First-principles data

1. Ta5Nb3O12 in P1: HSE06 hybrid DFT mixing energy relative to Nb2O3 and Ta2O3 in the R-3 structure -25.43 meV/atom
2. rhombohedral Nb7O12Ta in R3: SevenNet-l3i5+D3(BJ) (machine-learned potential) mixing energy relative to Nb2O3 and Ta2O3 in the R-3 structure -27.98 meV/atom